Calculated properties

Within hybrid DFT (HSE06), a neutral W vacancy (next to 4 S and 2 Te) in a sheet of NbW2S5Te (27-atom cell) (remark: doubtful) is found to have a work function φ of 5.3 eV.
The (100) face of Al₃PtTi₂ (Cmmm) (slab thickness = 9.5 Å) was studied in r2SCAN+SOC, where its average DOS within approximately ±0.2 eV of the Fermi level equals 0.602 states/eV per atom.
Within hybrid DFT (HSE06), the (0001) face of gold (R-3m) (slab thickness = 4.8 Å) (remark: doubtful) is found to have a work function φ of 5.4 eV. When Au (Fm-3m) is measured, the work function is 5.31 eV (photoelectric).
A sheet of IrCo3Te8 (C2/m) (1 layer) was studied in rVV10, where its formation energy equals 0.0 eV atom⁻¹.
Neutral interstitial H in SnAuZr₄C₂ (P-6m2) (32-site supercell) was studied in v2-sregTM, where its average DOS within approximately ±0.4 eV of the Fermi level equals 0.510 states/eV per atom.
Within GFN1-xTB (tight binding), a neutral Ti vacancy (next to 2 C and 4 O) in Ti4CO5 (P-1) (30-atom cell) is found to have an average DOS within approximately ±0.4 eV of the Fermi level of 1.011 states/eV per atom.
Within MEAM (force field), the (110) face of Pt₂Co (I4/mmm) (slab thickness = 9.6 Å) is found to have a surface formation energy of 2.3 J/m^2.
Within TM, a neutral Ag self-interstitial in Ag₄Au₅ (I4/mmm) (Au-rich limit, 27-atom supercell) (remark: doubtful: it includes the strain energy of another functional's geometry) is found to have a defect formation energy of 4.9 eV.